crystal	space group	functional	net magnetic moment μ [μB per atom]
Ca9Si4O16(O2)	P21	HSE06 hybrid DFT	0.00